DFT results

* Pb-doped, O-deficient tetragonal HfO2 (P42/nmc) with Pb on 9.38% of cation sites and compensating vacancies on 4.69% of O sites, no applied stress, one SQS realization with cell contents Hf29Pb3O61: HSE06 hybrid DFT (remark: not checked against measurements; the tetragonal cell is distorted, and is tetragonal only on average) calculated band gap (counting any defect levels) 4.4 eV
* hydrogen-passivated silicon (001) 2×1 surface having SB steps with rebonded edge atoms, reaction H* + H* → H2(g) (recombinative desorption) at the two atoms of the upper terrace's last dimer (Si-H and Si-H), 4.73 nm² surface cell: rev-vdW-DF2//r2SCAN+rVV10 (remark: not checked against measurements; a bare dimer is flat rather than buckled in some state) reaction energy (to the separated products) 1.89 eV, reaction energy (to the adsorbed products, before desorption) 1.83 eV, desorption energy of the gaseous product 0.06 eV